formula, space group, case, functional, remark, surface energy γ [J/m²]
tetragonal Al₈Ru(101) surface, "I4/mmm, No. 139", 14.2 Å thick film, HSE12s, doubtful: it includes the strain energy of another functional's geometry, 1.16